DFT results

| formula | system | method | remark | absolute IR intensity A per cell (E-field perpendicular to the surface) [km/mol] |
|---|---|---|---|---|
| α-cristobalite SiO2(101) surface with 4.9 single silanol groups per nm² | band of the antisymmetric deformation of CH3 bonded to C (mixed with the scissor of CH2 bonded to two C; 2 modes per cell) at the reacting site after the step O-H* + Si(nPr)Cl3 → O-Si(nPr)Cl2* + HCl, lateral cell size 1.6 nm² | PBEsol | not checked against measurements; the product may have lower forms | 8.5 |
| Si(100)-(2×1)-H phase with all dimers doubly occupied as H–Si–Si–H | band of the symmetric Al-C stretch of CH3 bonded to Al (mixed with the rock of CH3 bonded to Al; one mode per cell) at the reacting site after the step Si-H* + AlMe3 → Si-AlMe2* + CH4, lateral cell size 1.2 nm² | PBEsol | not checked against measurements; the product may have lower forms | 9.8 |